Computed values

Within r²SCAN, molybdenum hafnium carbide (MoHf2C3) in P3m1 is found to have a density of states within about 0.2 eV of the Fermi level of 0.611 states/eV per atom. LiAg2Al in Fm-3m was studied in HSE, where its density of states within about 0.2 eV of the Fermi level equals 0.242 states/eV per atom and its mean Fermi velocity equals 13.72 10⁵ m/s. Within r2SCAN+rVV10, intermetallic WNi2 in Immm is found to have a density of states within about 0.2 eV of the Fermi level of 0.557 states/eV per atom and a mean Fermi velocity of 4.427 10⁵ m/s. lithium copper germanide (LiCu2Ge) in Fm-3m was studied in GGA-PBEsol, where its density of states within about 0.2 eV of the Fermi level equals 0.230 states/eV per atom, its mean Fermi velocity equals 10.84 10⁵ m/s, its shear modulus (Hill average) equals 45.90 GPa, its Young's modulus (Hill average) equals 120.0 GPa, its elastic constant C11 equals 125.3 GPa and its elastic constant C12 equals 93.36 GPa.